Calculated properties

formula; symmetry; system; theory; surface energy [J/m2]
Ba2La2MgTi3O12; P1; (001) surface; r2SCAN meta-GGA; 1.18